Calculated properties

Co2InNi2Sb [No. 187] by r²SCAN (remark: not the ground state; doubtful) => lowest optical-branch frequency at the BZ center (negative for an imaginary mode) 54.68 cm-1
GeSi5Ta3 [No. 5], (001)-oriented surface, t_film = 19.8 Å by r²SCAN (remark: doubtful: the cell may not be fully relaxed) => mean distance to the closest neighbouring atom 2.553 Å, slab thickness d between the centres of the outermost atoms 18.06 Å, minimum interatomic distance 2.490 Å
ε-Cu3Sn [No. 59], (001)-oriented surface, t_film = 4.8 Å by HSE06 (remark: doubtful: it includes the strain energy of another functional's geometry) => γ_surf 0.80 J/m^2
C3Hf3NZr [No. 8], neutral C vacancy defect (site 3 of 6), supercell size: 48 atoms, reference: pure elements by r2SCAN+SOC (remark: doubtful: it includes the strain energy of another functional's geometry) => defect formation enthalpy ΔH_f 2.09 eV
CaLi2Pb2Y [No. 12] by GGA-PBEsol => unit cell dimension a 8.289 Å, b-axis length 4.791 Å, lattice parameter c 7.344 Å, ρ_calc 6.346 g/cm3, mean distance to the closest neighbouring atom 2.945 Å, average distance between Y and its 14 nearest neighbours 3.304 Å
MoP2V [No. 164], (10-10)-oriented surface, t_film = 10.9 Å by AM05 (remark: doubtful: it includes the strain energy of another functional's geometry) => γ_surf 1.99 J/m^2
AlAsIn6P6 [No. 160] by HSE12 => computed largest gap near E_F 1.528 eV, computed HOMO-LUMO gap 1.528 eV
CaIrMg2 [No. 63], Pb at the Mg position, 1 of 16 replaced by r2SCAN+SOC (remark: doubtful: it includes the strain energy of another functional's geometry) => substitution energy E_sub -0.11 eV
GaIn6Sb7 [No. 1], neutral O interstitial, supercell size: 28 atoms, reference: pure elements by r2SCAN+rVV10 (remark: doubtful: it includes the strain energy of another functional's geometry) => defect formation enthalpy ΔH_f -1.68 eV
NiPdTe [No. 62], (010)-oriented surface, t_film = 9.4 Å by r²SCAN => density of states N(E) averaged over approximately E_F ± 0.2 eV 0.590 states/eV per atom
AgPt2Ru3 [No. 8], (010)-oriented surface, t_film = 4.1 Å by HSE06 => density of states N(E) averaged over approximately E_F ± 0.2 eV 0.732 states/eV per atom
Cs3F6Ga [No. 148], (11-20)-oriented surface, t_film = 10.1 Å by GGA-PBEsol (remark: doubtful: the cells may differ in a second way, such as a distortion that only some of them made, so their differences needn't come from the stated change) => CBM depth below vacuum 1.69 eV